| compound | space group | system | functional | result | observed |
|---|---|---|---|---|---|
| NbFeCaSrO6 | #216 | at 20 GPa | DFT-PBE | unit-cell parameter a 7.548 Å; volumetric mass density 5.752 g/cm3; mean nearest-neighbour distance 2.016 Å; shortest Ca nearest-neighbour distance 2.669 Å; distance from Ca to its farthest first-shell neighbor 2.669 Å; volumetric change -11.33 % | - |
| WRu3O8 | P2/m | +4.5% biaxial strain in the (001) plane | DFT-r2SCAN | unit-cell parameter a 4.790 Å; unit cell dimension b 3.192 Å; cell parameter along the c axis 8.585 Å; volumetric mass density 7.781 g/cm3; mean nearest-neighbour distance 1.944 Å; shortest O nearest-neighbour distance 1.905 Å | - |
| cubic SnKI3 | - | - | DFT-r2SCAN | unit-cell parameter a 6.217 Å; volumetric mass density 3.721 g/cm3; mean nearest-neighbour distance 3.366 Å; shortest I nearest-neighbour distance 3.109 Å; distance from I to its farthest first-shell neighbor 3.109 Å | - |
| ZrNb2 | Fmmm | - | DFT-PBE | unit-cell parameter a 3.360 Å; unit cell dimension b 4.930 Å; cell parameter along the c axis 14.20 Å; volumetric mass density 7.821 g/cm3; mean nearest-neighbour distance 2.808 Å | - |
| TaLuO4 | #115 | at 10 GPa | DFT-PBE | unit-cell parameter a 3.530 Å; cell parameter along the c axis 5.255 Å; volumetric mass density 10.64 g/cm3; mean nearest-neighbour distance 2.078 Å; shortest Lu nearest-neighbour distance 2.141 Å; distance from Lu to its farthest first-shell neighbor 2.141 Å | TaLuO4 (phase not stated) at ambient pressure: density = 9.75 g/cm³ |
| Hg2BaAs2 | #139 | -2.4% uniaxial strain along [110] | DFT-PBEsol | unit-cell parameter a 4.492 Å; cell parameter along the c axis 12.50 Å; volumetric mass density 9.065 g/cm3; mean nearest-neighbour distance 2.898 Å; shortest Hg nearest-neighbour distance 2.873 Å; distance from Hg to its farthest first-shell neighbor 3.217 Å | - |
| TiSiS2 | #25 | - | PBE+D3(BJ) | unit-cell parameter a 3.262 Å; unit cell dimension b 3.325 Å; cell parameter along the c axis 6.068 Å; volumetric mass density 3.535 g/cm3; mean nearest-neighbour distance 2.445 Å; shortest Ti nearest-neighbour distance 2.502 Å | - |
| GeSiSb2O | Cc | -2% uniaxial strain along [001] | DFT-PBEsol | unit-cell parameter a 11.35 Å; unit cell dimension b 6.381 Å; cell parameter along the c axis 6.311 Å; volumetric mass density 5.237 g/cm3; mean nearest-neighbour distance 2.089 Å; shortest O nearest-neighbour distance 1.658 Å | - |